Simulation summary

- Pt3CoFe2(001) surface [P2/m, monoclinic], 13.0 Å thick: DFT-PBEsol surface energy 2.1 J/m2